First-principles data

F on O's site in amorphous InGaZnO4 of low density (5.24 g/cm³), mean over sites by HSE06 hybrid DFT (remark: a learned potential made the glass; not checked against measurements; a lower hop is often missed; one hop doesn't show how mobile it is) => lowest single-hop barrier (charge +1, F moves to another place) 1.28 eV
oxygen vacancy in amorphous indium–zinc oxide (In:Zn atomic ratio 1:1), 5 sites averaged, 3 In and 1 Zn around the O site by HSE06 hybrid DFT (remark: a learned potential made the glass; not checked against measurements) => lowest single-hop barrier (charge +2, the vacancy moves) 0.56 eV
interstitial fluorine in amorphous indium gallium zinc oxide (In:Ga:Zn = 5:1:6), avg. over sites by DD-PBE0 (remark: a learned potential made the glass; not checked against measurements; a lower hop is often missed; one hop doesn't show how mobile it is) => lowest single-hop barrier (charge -1, F moves to another place) 0.92 eV
interstitial H in amorphous Sn-Zn oxide (Sn:Zn = 1:2), mean over sites by HISS (remark: a learned potential made the glass; not checked against measurements; only 6 of 18 sites gave a value; in r2SCAN it would probably ionise first at some sites) => lowest single-hop barrier (charge -1, from H on metal to a hydroxyl) 1.08 eV